Within r2SCAN+U, perovskite CrInO$_3$ is found to have a magnetic moment of 0.0 μB/atom. IrSb$_2$(010) surface (P2$_1$/c, #14) (top layer Sb, then Ir, from the bulk band edges) was studied in r2SCAN, where its IP equals 5.0 eV. Sulfur substituting for nitrogen ($\mathrm{S_{N}}$) in Ba$_2$C$_6$MgN$_6$O$_6$ (R$\bar{3}$, #148) was studied in r2SCAN with HSE06 band edges (remark: further charges may be stable), where its luminescence band width at room temperature for capture of a hole by the defect with charge 0 equals 0.66 eV. Within HSE06, Al on Si's site in Al4SiO8 (C2/m) (remark: further charges may be stable) is found to have a charge-state transition level (0/-1) referenced to the VBM of 0.70 eV and a charge-state transition level (0/-1) under the CBM of 5.93 eV. pyrochlore Bi$_2$O$_7$Sn$_2$ (Fd$\bar{3}$m, #227) was studied in r2SCAN, where its distance to the convex hull equals 22 meV per atom, its cohesion energy equals 4.43 eV atom⁻¹, its volumetric mass density equals 8.50 g cm⁻³ and its heat of formation with spin-orbit effects included equals -1.511 eV atom⁻¹. Within r2SCAN+rVV10 with HSE06 band edges, a gallium vacancy ($\mathrm{V_{Ga}}$) in BaGa$_2$Se$_4$ (Cccm, #66) is found to have a charge-state transition level (-1/-2) referenced to the VBM of 1.80 eV, a charge-state transition level (-1/-2) under the CBM of 1.01 eV, a charge-state transition level (-2/-3) referenced to the VBM of 2.01 eV and a charge-state transition level (-2/-3) under the CBM of 0.80 eV. Within r2SCAN+rVV10 with HSE06 band edges, a molybdenum vacancy ($\mathrm{V_{Mo}}$) in Mo$_2$S$_3$Se (P3m1, #156) (site 1b at 1/3 2/3 0.49, in the growth that favours it most) is found to have a ΔE$_f$(q = +1) with the Fermi energy at the VBM of 4.15 eV, a ΔE$_f$(q = 0) with the Fermi energy at the VBM of 4.20 eV, a ΔE$_f$(q = -1) with the Fermi energy at the VBM of 4.77 eV, a ΔE$_f$(q = -2) with the Fermi energy at the VBM of 5.82 eV, a ΔE$_f$(q = -3) with the Fermi energy at the VBM of 7.19 eV and a ΔE$_f$(q = -4) with the Fermi energy at the VBM of 8.58 eV. Nitrogen substituting for oxygen next to an aluminum vacancy ($\mathrm{N_{O}}$–$\mathrm{V_{Al}}$) in theta-Al$_2$O$_3$ (C2/m, #12) was studied in PBE0 (remark: N_O–v_Al can rearrange into a lower defect), where its charge-state transition level (+1/0) referenced to the VBM equals 2.84 eV and its charge-state transition level (0/-2) referenced to the VBM equals 3.06 eV.